compound & space group & case & theory & result \\
\hline
Ba2.3Sr0.7V2O8 & R-3m, rhombohedral & random solid solution & DFT-HSE06 & gaps to the conduction edge at other points (near k = (0.38, 0, 1.13)) 5.44 eV; gaps to the conduction edge at other points (Γ) 5.63 eV \\
AlNb0.75Ta0.25O4 & C2/m & random alloy & DFT-HSE06 & gaps to the conduction edge at other points (near k = (0.45, 0, 0.31)) 5.20 eV; gaps to the conduction edge at other points (near k = (0.83, 0, −0.17)) 5.28 eV; gaps to the conduction edge at other points (near k = (0.03, 0.43, 0.48)) 5.51 eV; gaps to the conduction edge at other points (near k = (0.11, 0.42, −0.3)) 5.52 eV \\